Computed values

crystal  symmetry  case  theory  remark  top optical phonon [cm⁻¹]
Cu2HgTiS4  No. 121  -  PET-OMat-S (machine-learned potential)  without LO-TO splitting  395
InAlO3  No. 148  -  PET-OMat-S (machine-learned potential)  without LO-TO splitting  650
CuCNTe  No. 160  -  PBEsol  without LO-TO splitting  2168
BaY2ZnSe5  I4/mcm  -  PBEsol  without LO-TO splitting  277
As4Se3  No. 166  pressure: 6 GPa  vdW-DF3-opt1  without LO-TO splitting  266
GaB4N4Sb  No. 44  -  PET-MAD-S 1.6 (machine-learned potential)  doubtful: it relaxed to a cell whose proportions differ from the given one's by over 8%; without LO-TO splitting  1050
GeBi2Se4  No. 160  -  rVV10  without LO-TO splitting  188
IrNiSb  P4/nmm  -  PET-OMat-S (machine-learned potential)  without LO-TO splitting  242
Cs2VI3F  No. 71  +3% uniaxial deformation along [010]  HISS  without LO-TO splitting  312
Zn3Pb2SiP6  No. 5  -  r2SCAN  without LO-TO splitting  470
SrCo2B2N  I4/mmm  at 5 GPa  r2SCAN  without LO-TO splitting  1129
B2 RhAl  No. 221  (111) plane strained biaxially by +2%, remaining dimensions unchanged  HSE06  without LO-TO splitting  277
MnGeN2  No. 194  in the CoGeN2 lattice  PBEsol  without LO-TO splitting  779
CdBeZn2S4  R3m  -  PET-OMat-S (machine-learned potential)  without LO-TO splitting  584
Zr3Sn  No. 221  -  HISS  without LO-TO splitting  179
C-type Lu2Si2O7  -  -3% (100) biaxial strain  r2SCAN  without LO-TO splitting  1091
YPdAuAg  No. 119  -  PBEsol  without LO-TO splitting  187
LaAgOSe  No. 129  +2% uniaxial deformation along [001]  PBEsol+D3  without LO-TO splitting  452
RuPtO4  No. 65  pressure: 2 GPa  r2SCAN  without LO-TO splitting  745
VZnBr4  No. 12  in the VCdBr4 lattice  HSE06+D3(BJ)  without LO-TO splitting  237
AgZrZn2  No. 38  -  PET-OMAD-S (machine-learned potential)  without LO-TO splitting  235
CoRh2Ni  No. 119  in the CoRh2Pt lattice  SevenNet-l3i5 (machine-learned potential)  without LO-TO splitting  181
TlScF6  No. 148  pressure: 5 GPa  HSE06  without LO-TO splitting  595
MgBeZn2O4  No. 121  -  PBE0  without LO-TO splitting  651
TiNbGa2As2  P4mm  -  HISS  without LO-TO splitting  280
NaLiS  No. 216  -  PBEsol  without LO-TO splitting  266
ZnTa2O6  P42/mnm  -  PBEsol  without LO-TO splitting  874
SrMgCdN2  No. 107  in the SrMgZnN2 lattice  r2SCAN  without LO-TO splitting  795
HfZrTiS6  No. 156  -0.75% uniaxial deformation along [11-20]  rVV10  without LO-TO splitting  348
Cd3MgSe3Te  No. 156  -  PET-MAD-S 1.6 (machine-learned potential)  without LO-TO splitting  304
CdCN2  R-3m  +1.5% biaxial strain in the (11-20) plane  PBEsol  without LO-TO splitting  2028
BeZnI3Br  No. 1  -  r2SCAN+D3(BJ)  without LO-TO splitting  462